C28H28Cl2Sn2 (P-1, #2) was studied in r²SCAN+rVV10, where its bulk modulus equals 10 GPa.